At the r²SCAN-D4//ωB97X-D3(BJ) level, the gas-phase electron-impact dissociative ionization e + InHFCl → InFCl⁺ + H + 2e (remark: not checked against measurements) shows an E_th (thermochemical, 0 K) of 11.38 eV.
At the r²SCAN-D4//ωB97X-D3(BJ) level, the gas-phase dissociative electron attachment e⁻ + MoCp2Me → MoCp2 + CH3⁻ (remark: not checked against measurements) shows an E_th (thermochemical, 0 K) of 1.80 eV.
According to PBE0-D3(BJ)//ωB97X-D3(BJ), the gas-phase dissociative electron attachment e⁻ + Hf(NMe2)(OH)2 → Hf(NMe2)(OH) + OH⁻ (remark: not checked against measurements) has an E_th (thermochemical, 0 K) of 3.92 eV.
At the B2GP-PLYP-D3(BJ)//ωB97X-D3(BJ) level, I atom elimination from CH2FI upon gas-phase electron capture to leave the CH2F⁻ anion (remark: not checked against measurements) shows an E_th (thermochemical, 0 K) of 2.08 eV.
At the ωB97M-V//ωB97X-D3(BJ) level, the gas-phase electron-impact dissociative ionization e + SeCl(SH) → Se(SH)⁺ + Cl + 2e (remark: not checked against measurements; a ground state's spin is unsure) shows an E_th (thermochemical, 0 K) of 11.47 eV.
According to ωB97M-V//ωB97X-D3(BJ), the gas-phase dissociative ionization e⁻ + TeHEt → TeH + C2H5⁺ + 2 e⁻ (remark: not checked against measurements) has an E_th (thermochemical, 0 K) of 10.09 eV.
At the B2GP-PLYP-D3(BJ)//ωB97X-D3(BJ) level, the gas-phase dissociative ionization e⁻ + GeF4(NH3) → GeF3(NH3) + F⁺ + 2 e⁻ (remark: not checked against measurements) shows an E_th (thermochemical, 0 K) of 22.74 eV.
At the B2GP-PLYP-D3(BJ)//ωB97X-D3(BJ) level, the gas-phase dissociative electron attachment e⁻ + SiH(NMe2) → SiH + NMe2⁻ (remark: not checked against measurements) shows an E_th (thermochemical, 0 K) of 3.61 eV.
At the PBE0-D3(BJ)//ωB97X-D3(BJ) level, electron-impact ion-pair formation from gas-phase CrO2Cl(NH2) producing CrO2Cl⁻ and NH2⁺ (remark: not checked against measurements; the double hybrid and the other functionals disagree) shows an E_th (thermochemical, 0 K) of 10.38 eV.
At the B2GP-PLYP-D3(BJ)//ωB97X-D3(BJ) level, the gas-phase dissociative electron attachment e⁻ + AlEtCl2 → AlEtCl⁻ + Cl (remark: not checked against measurements) shows an E_th (thermochemical, 0 K) of 3.58 eV.
At the ωB97M-V//ωB97X-D3(BJ) level, the gas-phase dissociative electron attachment e⁻ + MoCp2Br2 → MoCpBr2⁻ + Cp (remark: not checked against measurements) shows an E_th (thermochemical, 0 K) of 0.77 eV.
According to PBE0-D3(BJ)//ωB97X-D3(BJ), the process Mo(SiH3)F5(g) + e⁻ → Mo(SiH3)F4(g) + F⁺(g) + 2e⁻ (remark: not checked against measurements) has an E_th (thermochemical, 0 K) of 20.87 eV.
At the CCSD(T)//ωB97X-D3(BJ) level, the gas-phase dissociative electron attachment e⁻ + BF(NH2)2 → BF(NH2)⁻ + NH2 (remark: not checked against measurements) shows an E_th (thermochemical, 0 K) of 5.07 eV.
According to ωB97M-V//ωB97X-D3(BJ), Cl atom elimination from WCl4 upon gas-phase electron capture to leave the WCl3⁻ anion (remark: not checked against measurements) has an E_th (thermochemical, 0 K) of 1.96 eV.
According to PBE0-D3(BJ)//ωB97X-D3(BJ), the gas-phase dissociative electron attachment e⁻ + RhCl3 → RhCl2⁻ + Cl (remark: not checked against measurements; a ground state's spin is unsure) has an E_th (thermochemical, 0 K) of -1.17 eV.
According to ωB97M-V//ωB97X-D3(BJ), the gas-phase dissociative electron attachment e⁻ + CH2(SiMe3)2 → (CH3)2SiCH2Si(CH3)3 + CH3⁻ (parent molecule: bis(trimethylsilyl)methane) (remark: not checked against measurements) has an E_th (thermochemical, 0 K) of 3.96 eV.